CH2CH(CH2)O(ads) → CH2CHCH2(ads) + O(ads) on the Mo(111) surface by harmonic transition-state theory on r2SCAN+rVV10//rev-vdW-DF2 (remark: the same calculation in rev-vdW-DF2 missed its lab check on barriers) => log10 of the forward rate constant in s⁻¹ (200 °C) 8.9, log10 of the forward rate constant in s⁻¹ (300 °C) 9.7, log10 of the forward rate constant in s⁻¹ (400 °C) 10.3, log10 of the backward rate constant in s⁻¹ (300 °C, per site at unit coverages) -2.6
the reaction Ru(EtCp)2* + O* → Ru(cyclo[C(CHCH3)CHCHCHCH])(EtCp)* + OH* on Ru(0001) by harmonic transition-state theory on r2SCAN+rVV10//rev-vdW-DF2 (remark: the same calculation in rev-vdW-DF2 missed its lab check on barriers; no saddle, and the path may rise further) => log10 of the forward rate constant in s⁻¹ (200 °C, per site at unit coverages) -2.4, log10 of the forward rate constant in s⁻¹ (300 °C, per site at unit coverages) 0.3, log10 of the forward rate constant in s⁻¹ (400 °C, per site at unit coverages) 2.2, log10 of the backward rate constant in s⁻¹ (300 °C, per site at unit coverages) -12.4
the reaction Rh(CH3C(O)CHC(CH2)O)(C2H4)2* → Rh(C2H4)2* + CH3C(O)CHC(CH2)O* on Rh(211) by harmonic transition-state theory on rev-vdW-DF2 (remark: this method missed its lab check on barriers) => log10 of the forward rate constant in s⁻¹ (200 °C) 4.5, log10 of the forward rate constant in s⁻¹ (300 °C) 6.1, log10 of the forward rate constant in s⁻¹ (400 °C) 7.2
the reaction O2* → 2 O* on Si-terminated MnP-type RhSi(011) (axes b < a < c) by harmonic transition-state theory on RPBE//rev-vdW-DF2 (remark: it probably has a faster way to split) => log10 of the forward rate constant in s⁻¹ (200 °C) 13.0, log10 of the forward rate constant in s⁻¹ (300 °C) 13.1, log10 of the forward rate constant in s⁻¹ (400 °C) 13.1, log10 of the backward rate constant in s⁻¹ (300 °C, per site at unit coverages) -6.2, log10 of the reaction probability per collision from the gas (300 °C) 0.0
Ir(C2H4)F5(a) → IrF5(a) + C2H4(a) on the iridium (111) surface by harmonic transition-state theory on RPBE//rev-vdW-DF2 (remark: only an estimate, as no saddle converged) => log10 of the forward rate constant in s⁻¹ (200 °C) -3.9, log10 of the forward rate constant in s⁻¹ (300 °C) -0.5, log10 of the forward rate constant in s⁻¹ (400 °C) 1.9, log10 of the backward rate constant in s⁻¹ (300 °C, per site at unit coverages) 1.7
the reaction CH3C(CH3)NCCH2* → CH3C(CH3)NC* + CH2* on Ni/Si-terminated NiSi(111) by harmonic transition-state theory on r2SCAN+rVV10//rev-vdW-DF2 (remark: the same calculation in rev-vdW-DF2 missed its lab check on barriers) => log10 of the forward rate constant in s⁻¹ (200 °C) 5.7, log10 of the forward rate constant in s⁻¹ (300 °C) 7.0, log10 of the forward rate constant in s⁻¹ (400 °C) 7.9, log10 of the backward rate constant in s⁻¹ (300 °C, per site at unit coverages) 2.8
loss of one Cl atom from adsorbed Al(CH3)2Cl2 to the Al/Ir-terminated IrAl(110) surface, leaving Al(CH3)2Cl* and Cl* by harmonic transition-state theory on optB88-vdW//rev-vdW-DF2 (remark: the same calculation in rev-vdW-DF2 missed its lab check on barriers) => log10 of the forward rate constant in s⁻¹ (200 °C) 10.2, log10 of the forward rate constant in s⁻¹ (300 °C) 10.6, log10 of the forward rate constant in s⁻¹ (400 °C) 10.9, log10 of the backward rate constant in s⁻¹ (300 °C, per site at unit coverages) 4.4
*SiH2Br → *SiH2 + *Br on t-WSi2(112) (tetragonal phase, Si-terminated) by harmonic transition-state theory on RPBE//rev-vdW-DF2 => log10 of the forward rate constant in s⁻¹ (200 °C) 7.1, log10 of the forward rate constant in s⁻¹ (300 °C) 8.0, log10 of the forward rate constant in s⁻¹ (400 °C) 8.7, log10 of the backward rate constant in s⁻¹ (300 °C, per site at unit coverages) 4.4
the reaction Al(CH3CH(CH2)CH3)3I* + TaI4* → Al(CH3CH(CH2)CH3)2I* + Ta(CH3CH(CH2)CH3)I4* on Al-terminated Al3Ta(110) by harmonic transition-state theory on optB88-vdW//rev-vdW-DF2 (remark: the same calculation in rev-vdW-DF2 missed its lab check on barriers; a lower path, on which other bonds change too, may exist; further bonds break past the saddle) => log10 of the forward rate constant in s⁻¹ (200 °C, per site at unit coverages) -12.3, log10 of the forward rate constant in s⁻¹ (300 °C, per site at unit coverages) -8.1, log10 of the forward rate constant in s⁻¹ (400 °C, per site at unit coverages) -5.0, log10 of the backward rate constant in s⁻¹ (300 °C, per site at unit coverages) 0.4
reaction SiH2OCH3* → SiHOCH3* + H* on Si-terminated ZrSi2(021) (axes c < a < b) by harmonic transition-state theory on RPBE//rev-vdW-DF2 => log10 of the forward rate constant in s⁻¹ (200 °C) 6.6, log10 of the forward rate constant in s⁻¹ (300 °C) 7.6, log10 of the forward rate constant in s⁻¹ (400 °C) 8.3, log10 of the backward rate constant in s⁻¹ (300 °C, per site at unit coverages) 7.9
loss of one H atom from adsorbed Ti(NH2)F4 to the N/Ti-terminated TiN(100) surface, leaving Ti(NH)F4* and H* by harmonic transition-state theory on RPBE//rev-vdW-DF2 => log10 of the forward rate constant in s⁻¹ (200 °C) -0.5, log10 of the forward rate constant in s⁻¹ (300 °C) 1.8, log10 of the forward rate constant in s⁻¹ (400 °C) 3.5, log10 of the backward rate constant in s⁻¹ (300 °C, per site at unit coverages) 7.1
reaction H2* + F* → HF* + H* on Mo/N-terminated β-Mo2N(001) by harmonic transition-state theory on RPBE//rev-vdW-DF2 => log10 of the forward rate constant in s⁻¹ (200 °C, per site at unit coverages) 1.3, log10 of the forward rate constant in s⁻¹ (300 °C, per site at unit coverages) 3.5, log10 of the forward rate constant in s⁻¹ (400 °C, per site at unit coverages) 5.1, log10 of the backward rate constant in s⁻¹ (300 °C, per site at unit coverages) 11.9